## a 4-layer stack of BN in Ab Bc Ca Ab stacking, sites lettered from the bottom, anions in capitals
rev-vdW-DF2 results
remark: not checked against measurements; this method probably binds layers somewhat too strongly
interlayer binding energy (per interface): 21.12 meV/Å²

## GaSe multilayer of 3 layers with stacking sequence AbbA, BccB, CbbC, site letters run upward through the stack, cations lowercase and anions uppercase
optB86b-vdW results
remark: not checked against measurements; sensitive to the choice of valence shells
interlayer binding energy (per interface): 18.63 meV/Å²

## 3-layer InSe with AbbA CaaC AbbA stacking, site letters run upward through the stack, cations lowercase and anions uppercase
rev-vdW-DF2 results
remark: not checked against measurements; sensitive to the choice of valence shells
interlayer binding energy (per interface): 15.86 meV/Å²

## bilayer of GaSe-type Ga2SeTe (Se-Ga-Ga-Te from the bottom) on ZrSe2 sliding from AbC AccA to AbC BaaB stacking, stacking listed bottom to top, anions in uppercase, layers strained to a common in-plane lattice constant
r2SCAN+rVV10 results
remark: not checked against measurements
interlayer binding energy (in AbC AccA stacking): 15.83 meV/Å²
sliding barrier (out of AbC AccA stacking): 21.05 meV per unit cell
sliding barrier per area (out of AbC AccA stacking): 1.637 meV/Å²
sliding barrier (out of AbC BaaB stacking): 9.01 meV per unit cell

## 4L GaS (AbbA/BccB/CbbC/BaaB), site letters run upward through the stack, cations lowercase and anions uppercase
LDA results
remark: not checked against measurements; the LDA lacks long-range dispersion
interlayer binding energy (per interface): 8.46 meV/Å²